DFT results

r2SCAN+rVV10 predicts that monoclinic ordered CuFeSe0.5S1.5 (C2, #5) has a computed minimum vertical gap between the valence and conduction bands of 0.61 eV.
HSE06 hybrid DFT predicts that tetragonal Cs2PdBr4 (P4/mmm, #123) has a computed minimum vertical gap between the valence and conduction bands of 2.78 eV.
HSE06 hybrid DFT gives monoclinic SrCa2TeO6 (P2_1, #4) a computed minimum vertical gap between the valence and conduction bands of 5.58 eV.
HSE06 hybrid DFT gives KBi2FeO6 (R3) a computed minimum vertical gap between the valence and conduction bands of 2.15 eV and a mass density of 7.51 g/cm3.
HSE06 hybrid DFT gives Na2Li2SrP2 (R-3m) a computed minimum vertical gap between the valence and conduction bands of 1.91 eV.
HSE06 hybrid DFT predicts that orthorhombic BaCo2OS2 (Pmmn, #59) has a computed minimum vertical gap between the valence and conduction bands of 3.41 eV.
HSE06 hybrid DFT gives orthorhombic BaSr2Cl6 (Immm, #71) a computed minimum vertical gap between the valence and conduction bands of 6.77 eV.
HSE06 hybrid DFT gives orthorhombic LiSc2NbO6 (Pmn2_1, #31) a computed minimum vertical gap between the valence and conduction bands of 5.00 eV.